Calculated properties

With r2SCAN+rVV10 on rescaled rev-vdW-DF2 geometries, we obtain for the Al-terminated NiAl(100) slab with Ti substituted at one Al site 2.9 Å below the surface (remark: the same calculation in rev-vdW-DF2 missed its lab check on pure metals) a segregation energy (from the like site 5.7 Å deep, negative if this site is favored) of -0.17 eV.